Simulation summary

r2SCAN predicts that TiNbPd (P$\bar{3}$m1, trigonal) has a quadrupole coupling size (Nb) of 45.2 MHz, a highest NQR line (Nb) of 7.54 MHz, a field gradient Vzz (Pd) of -0.09 ×10²¹ V/m², a field gradient's asymmetry (Pd) of 0.00, a quadrupole coupling size (Pd) of 1.36 MHz and a highest NQR line (Pd) of 0.408 MHz.
r2SCAN gives SrLaSi$_{2}$ (Cmcm, orthorhombic) a shear modulus of 38.5 GPa, a Young's modulus of 91.3 GPa, a Poisson ratio of 0.19, a density of 4.29 g/cm³, a hydrostatic bulk modulus of 45.6 GPa and a universal anisotropy index of 0.72.
r2SCAN+rVV10 gives NpSn$_{2}$Cl$_{8}$ (C2/m, monoclinic) an energy above hull of 61 meV/atom, a cohesive energy of 3.66 eV/atom, a density of 3.95 g/cm³ and a formation energy with spin-orbit coupling of -1.619 eV/atom.
HSE06 predicts that Na$_{3}$Cd$_{2}$RhO$_{6}$ (C2/m, monoclinic) has a calculated least direct gap of 1.17 eV.
r2SCAN gives TiNbFe$_{2}$ (P4/mmm, tetragonal) a reflectance (450 nm) of 51 %, a reflectance (550 nm) of 52 %, a reflectance (633 nm) of 52 % and a reflectance (650 nm) of 52 %.
r2SCAN predicts that LiBi(BO$_{3}$)$_{2}$ (R$\bar{3}$, rhombohedral) has a formation energy of -1.96 eV/atom.
r2SCAN+rVV10 gives Rb$_{2}$MgNpS$_{4}$ (P2/m, monoclinic) a hole mass (at 5° from a) of 2.0 m_e, a hole mass (along b) of 2.5 m_e and a hole mass (at 5° from the normal to the ab plane) of 8.1 m_e.
r2SCAN+rVV10 gives GdAuS$_{2}$ (R$\bar{3}$m, rhombohedral) a volume of 27.1 Å³/atom.
r2SCAN gives MnPdAs$_{2}$ (Pmn2$_{1}$, orthorhombic) a resistivity times mean free path along worst axis of 14.3 ×10⁻¹⁶ Ω m² and a spin polarisation of current of 39 %.
r2SCAN predicts that Sc$_{5}$MgAl$_{6}$ (Immm, orthorhombic) has a nearest neighbours (Sc–Al) of 2.87 Å and a nearest neighbours (Mg–Al) of 2.93 Å.
r2SCAN+U gives Ba$_{3}$Fe$_{2}$TiO$_{9}$ (P6$_{3}$mc, hexagonal) a formation energy of -2.60 eV/atom.
r2SCAN+U gives FeCr$_{2}$IrO$_{8}$ (Cmmm, orthorhombic) an absorption of a small sphere in water (400 to 700 nm) of 16 μm²/μm³ and an absorption of a small sphere in water (700 to 1350 nm) of 15 μm²/μm³.
r2SCAN+rVV10 gives Ca$_{2}$RhSi (R3m, rhombohedral) a unscreened plasma energy of free electrons of 4.48 eV, a least unscreened plasma energy over polarisations of 2.92 eV, a lowest plasmon of 10.72 eV, a plasmonic quality −ε1/ε2 at 633 nm of 1.2, a sunlight absorbed by an opaque piece of 39 % and a daylight through a 10 nm film of 59 %.
r2SCAN+U shifted to the HSE06 gap predicts that Co$_{2}$Mn$_{3}$Fe(PO$_{4}$)$_{6}$ (P1, triclinic) has a refractive index at long wavelengths of 1.94, an electronic permittivity of 3.76, a refractive index at 589 nm of 2.10, a birefringence at long wavelengths of 0.050, a birefringence at 589 nm of 0.135 and an onset of direct absorption at 1 per μm of 2.28 eV.
r2SCAN+rVV10 predicts that Cu5(NH3)4(CN)6 (P21/c) has a formation energy of -0.03 eV/atom.
r2SCAN+rVV10 gives C$_{12}$H$_{8}$CuN$_{2}$O$_{4}$ (C2/c, monoclinic) a mean Bader charge (N) of -1.34 e, a mean Bader charge (H) of 0.12 e, a mean Bader charge (Cu) of 1.17 e, a mean Bader charge (C) of 0.46 e and a mean Bader charge (O) of -1.23 e.